Calculations on the etch step (*Si)GeCl3 → *SiCl + GeCl2(g) (GeCl2 leaving; once the site has reacted with 2 HCl) on dimerized Si$_{0.5}$Ge$_{0.5}$(100)-(2×1) with all dimer atoms singly capped by chlorine (cleaving the 2.15 and 2.43 Å bonds of the Ge initially bound to Cl (2.15, 2.15, 2.15 Å) and Si (2.43 Å), 1.22 nm² slab cell) with r2SCAN+rVV10 (remark: includes the strain of a crowded layer; its k-points omit Γ, so the gap may be too wide; may include the relief of strain in an etched pit; one random arrangement of the alloy) yield an E$_{HOMO}$ − E$_{vac}$ of the slab (after the step, any gaseous product desorbed) of -6.25 eV and a vacuum-aligned lowest unoccupied level of the product slab, free of gaseous products of -4.64 eV.
Calculations on the etch step (*O)SiF(CH3)2 + H2O(g) → *OH + SiF(CH3)2(OH)(g) (H2O breaking the last Si-O back bond) on (101) surface of α-cristobalite SiO$_{2}$ with a single-silanol density of 4.9 nm⁻² (computational cell spanning 1.63 nm² in the surface plane) with r2SCAN+rVV10 yield a highest occupied orbital energy of the initial slab on the absolute vacuum scale of -7.69 eV, a slab conduction band minimum (CBM) including surface states, relative to vacuum, before reaction of -1.24 eV and a dipole change Δμ per cell along the outward surface normal (TS minus starting surface) of -0.42 e Å.
With r2SCAN+rVV10, we obtain for the etch step (*Ge)2(*GeH)Ge(OH) + HCl(g) → (*Ge)2GeCl(OH) + *GeH2 (HCl breaking the Ge-Ge dimer bond) on Ge(100)-(2×1), with one OH and one H on each dimer, and every OH on the same side of the row (at the Ge that starts bonded to O at 1.80, Ge at 2.44, Ge at 2.45 and Ge at 2.51 Å, whose 2.51 Å bond breaks, 1.28 nm² cell) (remark: its k-points omit Γ, so the gap may be too wide) a highest occupied orbital energy of the initial slab on the absolute vacuum scale of -5.08 eV and a slab conduction band minimum (CBM) including surface states, relative to vacuum, before reaction of -3.68 eV.
Calculations on the etch step (*N)2(*NH)SiBr + HCl(g) → (*N)2SiBrCl···*NH2 (HCl adding across the Si-N back bond (to *NH)) on β-phase Si$_{3}$N$_{4}$ (0001) surface functionalized with NH$_{2}$ at 6.0 groups/nm² and NH at 6.0 groups/nm² (computational cell spanning 1.50 nm² in the surface plane) with r2SCAN+rVV10 yield a highest occupied orbital energy of the initial slab on the absolute vacuum scale of -4.57 eV and a slab conduction band minimum (CBM) including surface states, relative to vacuum, before reaction of -0.64 eV.
Calculations on the reaction O-InMe2* + H2O → O-InMe(OH)* + CH4 (co-reactant's ligand exchange; following O-H* + InMe3 → O-InMe2* + CH4; the grafted In is bonded to one O and one OH of the surface) on hydroxylated monoclinic HfO$_{2}$($\bar{1}$11) surface bearing 2.3 terminal OH and 2.3 bridging OH per nm² (calculated in a cell of 1.31 square nanometers) with r2SCAN+rVV10 yield a top of the slab's occupied states referenced to vacuum before the step of -6.46 eV, a lowest unoccupied orbital energy of the unreacted slab on the vacuum scale of -1.91 eV and an outward dipole change Δμ per cell (TS − initial surface) of 0.29 e Å.
With r2SCAN+rVV10, we obtain for the etch step *AsH + HF(g) → F (on 1 Ga) + *AsH-H (HF splitting its H-F bond; once the site has reacted with 1 HF) on bare (110)-oriented In$_{0.5}$Ga$_{0.5}$As substrate (computational cell spanning 1.46 nm² in the surface plane) (remark: its k-points omit Γ, so the gap may be too wide; the alloy is an ordered stand-in) a highest occupied orbital energy of the initial slab on the absolute vacuum scale of -5.59 eV and a slab conduction band minimum (CBM) including surface states, relative to vacuum, before reaction of -3.93 eV.
Calculations on the etch step (*Si)(*SiH)2SiH → the surface without it + SiH2(g) (SiH2 leaving, with its neighbour's H) on (110) surface of silicon with every outermost atom terminated by a single hydrogen atom (computational cell spanning 1.25 nm² in the surface plane) with r2SCAN+rVV10 (remark: its k-points omit Γ, so the gap may be too wide) yield a highest occupied orbital energy of the initial slab on the absolute vacuum scale of -5.31 eV and a slab conduction band minimum (CBM) including surface states, relative to vacuum, before reaction of -3.23 eV.
With r2SCAN+rVV10, we obtain for the reaction O-H* + O-B(OH)2* → (O)2B(OH)* + H2O (condensation; following O-H* + BCl3 → O-BCl2* + HCl and then O-BCl2* + H2O → O-BCl(OH)* + HCl and then O-BCl(OH)* + H2O → O-B(OH)2* + HCl; the grafted B is bonded to one O of the surface) on hydroxylated α-Al2O3(0001), with 15.3 bridging OH per nm² (1.37 nm² cell) a top of the slab's occupied states referenced to vacuum before the step of -5.78 eV, a lowest unoccupied orbital energy of the unreacted slab on the vacuum scale of -0.68 eV and an outward dipole change Δμ per cell (TS − initial surface) of -0.27 e Å.
With r2SCAN+rVV10, we obtain for the reaction N-AlMeCl* + H → N-AlMe* + HCl (ligand's removal by a hydrogen atom; following N-H* + AlMe2Cl → N-AlMeCl* + CH4; the grafted Al is bonded to one N and one NH2 of the surface) on AlN(10$\bar{1}$0) with every surface Al capped by one NH$_{2}$ and every surface N by one H (calculated in a cell of 0.93 square nanometers) a top of the slab's occupied states referenced to vacuum before the step of -5.77 eV, a lowest unoccupied orbital energy of the unreacted slab on the vacuum scale of -1.58 eV, an energy of the slab's highest occupied state with respect to vacuum after reaction and desorption of any gaseous byproduct of -3.33 eV and a lowest unoccupied energy level of the product slab with respect to vacuum, without any gaseous by-product of -1.80 eV.
Calculations on the etch step (*NH)2(*O)SiF + HF(g) + HF(g) → (*NH)2SiF2 + *OH + HF(g) (HF breaking the Si-O back bond, with a second HF as the proton's relay) on amorphous Si$_{2}$N$_{2}$O with 1.7 × 10¹⁴ NH$_{2}$/cm², 3.4 × 10¹⁴ OH/cm² and 3.4 × 10¹⁴ NH/cm² (cleaving the 1.64 Å bond of the Si initially bound to F, O, N and N at 1.59, 1.64, 1.69 and 1.71 Å, respectively, 1.18 nm² slab cell) with r2SCAN+rVV10 (remark: its edge-sharing tetrahedra may be unusually reactive; one patch of a glass that a learned potential made; one site of one small amorphous model; the surface is metastable, as it has a lower form) yield an E$_{HOMO}$ − E$_{vac}$ of the slab (after the step, any gaseous product desorbed) of -5.69 eV, a vacuum-aligned lowest unoccupied level of the product slab, free of gaseous products of -1.25 eV and a post-reaction outward dipole of the simulation cell minus that of the pre-reaction surface (any gas-phase product excluded) of -0.10 e Å.